Simulation summary

DFT (LDA) predicts that Ge substituting for Al (8-fold site) in Ca3Ag2Al9 (C2/m) (1 in 18) has an average DOS within approximately ±0.4 eV of the Fermi level of 0.337 states/eV per atom.
hybrid DFT (HSE06) predicts that B6Nb7S (P-1) (two dopants in close proximity) has an average DOS within approximately ±0.4 eV of the Fermi level of 0.304 states/eV per atom.
DFT (PBEsol) gives a neutral Mg-on-La antisite (site 1 of 5) in MgLa12Al3 (P4/mmm) (32-atom cell) an average DOS within approximately ±0.4 eV of the Fermi level of 1.176 states/eV per atom.
vdW-DF3-opt2 gives a W atom occupying a Nb lattice site (site 1 of 3) in ordered Ta1.25Nb0.75C (Cm) (W doping level: 11.1%) an average DOS within approximately ±0.4 eV of the Fermi level of 0.345 states/eV per atom.
mBEEF predicts that a neutral vacant Hf site (site 2 of 4) in C6Hf4TaV (P1) (supercell of 36 atoms) has an average DOS within approximately ±0.4 eV of the Fermi level of 0.239 states/eV per atom.
hybrid DFT (HSE06) gives AlFe6Ge (P-6m2) an average DOS within approximately ±0.4 eV of the Fermi level of 0.397 states/eV per atom, a spin polarisation near the Fermi level of -37.81 % and a maximum site-projected spin moment of 2.927 Bohr magnetons.
LAK predicts that CoSiTi (P-62m) (remark: doubtful: the average over energy may be far from the value at the Fermi level itself, and can even change the other way) has an average DOS within approximately ±0.4 eV of the Fermi level of 0.597 states/eV per atom.
DFT (PBEsol) predicts that a neutral C interstitial defect in Co2IrTi3 (P4/mmm) (supercell of 24 atoms) has an average DOS within approximately ±0.4 eV of the Fermi level of 0.939 states/eV per atom, a spin polarisation near the Fermi level of 5.63 % and a maximum site-projected spin moment of 0.757 Bohr magnetons.
r2SCAN+SOC gives barium disilicide (P6/mmm) an average DOS within approximately ±0.4 eV of the Fermi level of 0.520 states/eV per atom.
r2SCAN+SOC predicts that C2TcU (Pnma) has an average DOS within approximately ±0.4 eV of the Fermi level of 1.124 states/eV per atom.
WC predicts that a neutral vacant Au site (next to 4 Al, 6 Au, 1 Mg and 3 Sc) in Al2Au4MgSc (R-3m) (supercell of 32 atoms) has an average DOS within approximately ±0.4 eV of the Fermi level of 0.377 states/eV per atom.
DFT (PBEsol) gives HfMn2Nb (P4/mmm) an average DOS within approximately ±0.4 eV of the Fermi level of 0.850 states/eV per atom, a spin polarisation near the Fermi level of -16.79 % and a maximum site-projected spin moment of 0.291 Bohr magnetons.
DFT (r2SCAN) predicts that Co2Cu3Ni2 (Cm) has an average DOS within approximately ±0.4 eV of the Fermi level of 0.742 states/eV per atom, a spin polarisation near the Fermi level of -59.58 % and a maximum site-projected spin moment of 1.870 Bohr magnetons.
SOGGA predicts that La3Rh18GaSi11 (C2) has an average DOS within approximately ±0.4 eV of the Fermi level of 0.378 states/eV per atom.
DFT (PBEsol) predicts that a neutral native O interstitial in AgO3Ru (Pmmm) (supercell of 30 atoms) has an average DOS within approximately ±0.4 eV of the Fermi level of 0.543 states/eV per atom.
DFT (r2SCAN) gives a Ge atom occupying a P lattice site in CaCuP (P63/mmc) (Ge doping level: 12.5%) (remark: doubtful: the average over energy may be far from the value at the Fermi level itself, and can even change the other way) an average DOS within approximately ±0.4 eV of the Fermi level of 0.131 states/eV per atom.